[r2SCAN meta-GGA] ScInY2N4 [C2/m, no. 12]: mean distance from the Y site to its 6 nearest neighbours = 2.394 Å
[GGA-PBEsol] Y6As2PSb3 [C2/m]: mean distance from the Y site to its 6 nearest neighbours = 2.955 Å
[r2SCAN meta-GGA] Ba2Y2Ag2SeS5 [Cm, no. 8]: mean distance from the Y site to its 6 nearest neighbours = 2.794 Å
[HSE06 hybrid DFT] Y2Hf2O7 [C2/m]: mean distance from the Y site to its 6 nearest neighbours = 2.285 Å